formula & space group & system & functional & remark & highest Γ-point phonon frequency [cm-1] \\
\hline
Au$_{2}$PdIn & P4/mmm & (001) biaxial strain, ε = -2% & PBEsol & without LO-TO splitting & 165 \\